DFT results

Within HSE, the (010) surface plane of Rb2BeF4 [Pnma] (F-terminated, with Rb2BeF2 beneath, from the bulk band edges) is found to have a VBM depth below vacuum of 9.21 eV.
The (010) surface plane of C14H16CdN2O6S [C2/c] (terminated by 2 H (out of H2S), with 2 C (out of C6H4O4), 2 H, half a plane of C, 2 H, C4H4O4 (out of C6H4O4), S (out of H2S) and C2N2 beneath, from the bulk band edges) was studied in r2SCAN+rVV10, where its VBM depth below vacuum equals 5.05 eV.